First-principles data

HSE06 gives a neutral Sn vacancy (V_Sn) (next to 2 Si and 2 Sn) in Ge8SiSn3 (space group Pmm2, no. 25) (24-atom simulation cell, with respect to the elemental phases) (remark: doubtful: it includes the strain energy of another functional's geometry) a formation enthalpy of 2.0 eV.
r2SCAN-L gives a neutral sulfur-on-rhenium antisite defect (site 1 of 2) in Mo3 Re2 S7 Te3 (space group Cm) (30-atom cell, from the pure elements) (remark: doubtful: it includes the strain energy of another functional's geometry) a formation enthalpy of 2.6 eV.